{"compound": "m-HfO2", "system": "Lu–Cu complex (Lu_Hf–Cu_i), in the q = -2 charge state", "method": "r²SCAN", "remark": "such values missed their lab check, which had only other elements", "initial-state Hf 4f binding-energy shift from the perfect crystal (one atom 3.1 Å from the defect's centre) [eV]": -0.82, "initial-state Hf 4f binding-energy shift from the perfect crystal (one atom 3.3 Å from the defect's centre) [eV]": -0.33, "initial-state Hf 4f binding-energy shift from the perfect crystal (one atom 3.5 Å from the defect's centre) [eV]": -0.83, "initial-state Hf 4f binding-energy shift from the perfect crystal (one atom 4.0 Å from the defect's centre) [eV]": -0.61, "initial-state Hf 4f binding-energy shift from the perfect crystal (one atom 5.6 Å from the defect's centre) [eV]": -0.58, "initial-state Hf 4f binding-energy shift from the perfect crystal (one atom 5.9 Å from the defect's centre) [eV]": -0.59}